First-principles data

transition-state theory on rev-vdW-DF2//r2SCAN+rVV10 predicts that the reaction [C2H3O2]* + HfCp2Me2 → Me* + [C2H3O2]Hf(C5H5)2Me* (HfCp2Me2 = bis(cyclopentadienyl)dimethylhafnium) at a full inhibitor layer of acetic acid (bound by AcOH → C2H3O2* + ½ H2; 7.6 per nm²), less one molecule per cell, on pristine Ru(0001) (1.57 nm² cell, gas at 10 Pa) (remark: not checked against measurements; a product has no bond to the surface, and might desorb; an unconfirmed saddle; with estimated vibrations) has a base-10 logarithm of the reverse rate coefficient in s⁻¹ at 250 °C of -13.3. transition-state theory on optB88-vdW//r2SCAN+rVV10 gives the reaction O-H* + MoO2(acac)2 → O-MoO2(acac)* + Hacac (MoO2(acac)2 = bis(acetylacetonato)dioxomolybdenum) at a full inhibitor layer of (dimethylamino)trimethylsilane (bound by SiMe3(NMe2) + H* → SiC3H9* + C2H7N; 2.7 per nm²), less one molecule per cell, on amorphous Al2O3 with 7.2 OH per nm² (1.11 nm² cell, gas at 10 Pa) (remark: not checked against measurements; one patch of a glass that a learned potential made; the slab has a lower form; with estimated vibrations) a base-10 logarithm of the reverse rate coefficient in s⁻¹ at 250 °C of 1.3, an Arrhenius activation energy for desorption of the gaseous product at 250 °C of 0.93 eV, a base-10 logarithm of the product desorption rate constant in s⁻¹ at 250 °C of 9.0 and a log10 of the reaction probability at 250 °C of -0.3.